Simulation summary

Q: What does HSE06 on r2SCAN+rVV10 geometries give for rocksalt CaO with 1 Ca replaced by Ba in a supercell of 16 formula units (unstressed) (remark: not checked against measurements)?
A: The total energy minus that of 0.937 rock-salt CaO + 0.063 rock-salt BaO is 69.3 meV per formula unit.